Simulation summary

Q: What does DFT (r2SCAN) give for Y6RuIn3 (P21/m)?
A: The dNN(Y–Ru) is 2.82 Å and the dNN(Y–In) is 3.09 Å.

Q: What does r2SCAN+rVV10 give for Tl3Y3HfS8 (R-3m)?
A: The 6s orbital population per Tl atom (occupied states) is 1.9, the normalized first moment of the occupied Tl 6s projected density of states about the VBM is -4.44 eV, the 6p orbital population per Tl atom (occupied states) is 0.9, the 4d orbital population per Y atom (occupied states) is 1.8, the 5d orbital population per Hf atom (occupied states) is 2.5 and the 3p orbital population per S atom (occupied states) is 4.7.

Q: What does r2SCAN+rVV10 give for C19H18O (C2)?
A: The E_form is -0.05 eV/atom.

Task: estimate the DFT (r2SCAN) result for Hf2GaSi (P21/m).
Answer: 3p orbital population per Si atom (occupied states) 2.9 and mean energy of the filled silicon 3p states measured from the Fermi level -3.58 eV

Q: What does DFT (r2SCAN) give for CaLaPt8B2 (P6/mmm)?
A: The average volume per atom is 16.4 Å3/atom.

Q: What does DFT (r2SCAN) give for Zr3Fe8Ge (R3m)?
A: The minimum Fe–Fe interatomic distance is 2.47 Å, the dNN(Fe–Ge) is 2.84 Å and the dNN(Zr–Fe) is 2.84 Å.

Task: estimate the r2SCAN+rVV10 result for Tl3Bi2NpTe6 (C2/m).
Answer: density-of-states mass of conduction electrons 0.30 m_0, conduction band effective density of states Nc at 300 K 4.2e+18 cm⁻³, separation between the lowest conduction band and the next one of the same spin 0.28 eV, hole effective mass 0.85 m_0, hole DOS effective mass 1.3 m_0 and effective density of states for holes at T = 300 K 3.6e+19 cm⁻³

Task: estimate the DFT (r2SCAN) result for Sc5Pt2Te2 (Cmce).
Answer: D(EF) with spin-orbit interaction 0.71 per eV per atom

Q: What does r2SCAN+rVV10 give for C15H18O4S (P-1)?
A: The ⟨V_Bader⟩(C) is 9.5 Å^3, the ⟨V_Bader⟩(H) is 6.5 Å^3, the ⟨V_Bader⟩(O) is 15.1 Å^3 and the ⟨V_Bader⟩(S) is 6.8 Å^3.

Task: estimate the DFT (r2SCAN) result for Ba2IrPdAl4 (Amm2).
Answer: 5p orbital population per Ba atom (occupied states) 6.0, mean energy of the filled barium 5p states measured from the Fermi level -13.89 eV, 5d orbital population per Ir atom (occupied states) 8.3, mean energy of the filled iridium 5d states measured from the Fermi level -2.76 eV, 4d orbital population per Pd atom (occupied states) 9.4 and mean energy of the filled palladium 4d states measured from the Fermi level -3.75 eV

Q: What does r2SCAN+U give for MoP2O7 (P21/c)?
A: The elastic stiffness constant C46 is -16.3 GPa.

Task: estimate the DFT (r2SCAN) result for Na5SnP3 (P21/c).
Answer: elastic stiffness constant C46 0.1 GPa

Task: estimate the DFT (r2SCAN) result for HfZr2CoCu2Al3 (Amm2).
Answer: ⟨V_Bader⟩(Hf) 15.1 Å^3, ⟨V_Bader⟩(Zr) 14.8 Å^3, ⟨V_Bader⟩(Co) 24.9 Å^3, ⟨V_Bader⟩(Cu) 22.2 Å^3 and ⟨V_Bader⟩(Al) 10.2 Å^3

Task: estimate the DFT (r2SCAN) result for Ca5NbN5 (Pbcm).
Answer: calculated energy band gap 1.98 eV

Task: estimate the DFT (r2SCAN) result for Nb3CrB7 (Cmcm).
Answer: E_form -0.69 eV/atom

Task: estimate the r2SCAN+rVV10 result for C9H19NO7 (P1).
Answer: mean Bader charge on carbon atoms 0.67 e, mean Bader charge on hydrogen atoms 0.19 e, mean Bader charge on oxygen atoms -1.23 e and mean Bader charge on nitrogen atoms -1.04 e